Q: What does GGA-PBEsol give for YRuIr (Imma)?
A: The θ_D from the mean sound velocity is 296.6 K.

Task: estimate the HSE result for GeMn₂Se₄ (Cmmm) (remark: not the ground state).
Answer: θ_D from the mean sound velocity 286.0 K

Q: What does LDA give for SrGe2Se3 (P-3m1)?
A: The θ_D from the mean sound velocity is 307.5 K.

Q: What does GFN1-xTB (tight binding) give for Pb6SeSTe4 (C2/m)?
A: The θ_D from the mean sound velocity is 252.1 K.

Task: estimate the GGA-PBEsol result for Ca₄GeTe₅ (I4).
Answer: θ_D from the mean sound velocity 243.1 K

Q: What does GGA-PBEsol give for GeO₈Sc₄ (C2/m)?
A: The θ_D from the mean sound velocity is 538.8 K.

Task: estimate the GGA-PBEsol result for Be₄CdSe₈Zn₃ (P3m1).
Answer: θ_D from the mean sound velocity 313.4 K

Task: estimate the GGA-PBEsol result for Al₂CuPt₄Zn (Cmmm).
Answer: θ_D from the mean sound velocity 341.6 K

Q: What does PBEsol+U give for Li2BaTiO4 (I-42m)?
A: The θ_D from the mean sound velocity is 394.7 K.

Q: What does LDA give for F₆Mg₂Sr (P-31m)?
A: The θ_D from the mean sound velocity is 438.8 K.

Task: estimate the PET-MAD-S 1.6 (machine-learned potential) result for In₃PSe₄Zn (P1).
Answer: θ_D from the mean sound velocity 224.0 K

Task: estimate the GGA-PBEsol result for AlRuTa (Imma).
Answer: θ_D from the mean sound velocity 372.3 K

Task: estimate the HSE result for InB3As2Sb2 (P-4m2).
Answer: θ_D from the mean sound velocity 424.5 K

Q: What does GGA-PBEsol give for CaCdCs₂P₂ (P-4m2)?
A: The θ_D from the mean sound velocity is 201.1 K.

Q: What does HSE give for CdCuLa₂ (P4/mmm)?
A: The θ_D from the mean sound velocity is 188.0 K.

Task: estimate the GGA-PBEsol result for CuIrLaZn (R3m).
Answer: θ_D from the mean sound velocity 229.9 K